crystal, space group, case, theory, remark, result
BaCuSi(100), "P4/nmm, #129", film 8.3 angstroms in thickness, rev-vdW-DF2, doubtful, average DOS within approximately ±0.2 eV of the Fermi level 0.431 states/eV per atom
Cs₂Ca₂H₂ClF₃, "Fmmm, #69", -, r2SCAN, -, formation energy -2.4 eV/atom